compound, space group, theory, intraband plasma frequency [eV], Fermi velocity vF (rms) [×10⁵ m/s], resistivity–mean free path product (ρλ) [×10⁻¹⁶ Ω m²], smallest intraband plasma frequency [eV], Drude plasma energy (maximum over directions) [eV], product of bulk resistivity and mean free path (ρ0λ) along the optimal axis [×10⁻¹⁶ Ω m²]
Mg2Ir5InB2, "P4/mbm, tetragonal", DFT (r2SCAN), 4.56, 6.49, 16.4, 3.79, 5.81, 10.3
MgHf2Ga2, P4/mbm, DFT (r2SCAN), 2.36, 3.45, 32.7, 2.34, 2.40, 31.6
Pt6Zn8Al, "R-3, rhombohedral", DFT (r2SCAN), 5.69, 7.56, 12.1, 5.56, 5.76, 12.0
Sc20Si12C, P2/m, DFT (r2SCAN), 1.59, 1.82, 37.8, 1.37, 1.80, 27.6
LaAu8Al2, "P-1, triclinic", DFT (r2SCAN), 4.07, 6.14, 19.8, 3.93, 4.21, 17.9
Ta2RuTe4, "P-1, triclinic", r2SCAN+rVV10, 1.57, 2.43, 54.1, 1.29, 1.80, 47.3
ZrPdGa2, "Pnma, orthorhombic", DFT (r2SCAN), 1.42, 3.18, 83.5, 1.19, 1.73, 59.6
La6Bi3As2Te, C2/m, r2SCAN+rVV10, 2.51, 5.80, 46.4, 2.17, 2.76, 39.8